Simulation summary

TiC in Fm-3m, interstitial S, S takes a site of C and pushes that atom out, under 1 bar of S2, if no compound forms; RPBE on rescaled r2SCAN geometries (remark: not checked against measurements; the lowest interstitial has a host atom off its site, which may take a high barrier to reach; in the undisturbed crystal it would dissolve less, bind to vacancies much more strongly and perhaps move faster); log10 of the sulfur solubility (atoms per host atom) at 100 °C: -39.3; log10 of the sulfur solubility (atoms per host atom) at 400 °C: -23.6; log10 of the sulfur solubility (atoms per host atom) at 800 °C: -16.2
WN in Pm-3m, interstitial S, S takes a site of N and pushes that atom out, under 1 bar each of H2S and H2, if no compound forms; PBEsol on rescaled r2SCAN geometries (remark: not checked against measurements; the lowest interstitial has a host atom off its site, which may take a high barrier to reach; in the undisturbed crystal it would dissolve less, bind to vacancies more strongly and perhaps move faster); log10 of the sulfur solubility (atoms per host atom) at 100 °C: -42.5; log10 of the sulfur solubility (atoms per host atom) at 400 °C: -24.7; log10 of the sulfur solubility (atoms per host atom) at 800 °C: -16.2
CoSi (cobalt monosilicide) in P2₁3, no. 198, S interstitial, p(S₂) = 1 bar, compound formation neglected; PBEsol on rescaled r2SCAN geometries (remark: not checked against measurements; the small cell strains the interstitial, raising its energy); log10 of the sulfur solubility (atoms per host atom) at 100 °C: -82.7; log10 of the sulfur solubility (atoms per host atom) at 400 °C: -48.1; log10 of the sulfur solubility (atoms per host atom) at 800 °C: -32.0
Ti₅Si₃ (pentatitanium trisilicide) in P6₃/mcm, no. 193, S interstitial, H₂S/H₂ atmosphere at 1 bar per gas, in the absence of compound formation; RPBE on rescaled r2SCAN geometries (remark: not checked against measurements; beyond the dilute limit, so only a formal value); log10 of the sulfur solubility (atoms per host atom) at 100 °C: 28.7; log10 of the sulfur solubility (atoms per host atom) at 400 °C: 14.2; log10 of the sulfur solubility (atoms per host atom) at 800 °C: 7.7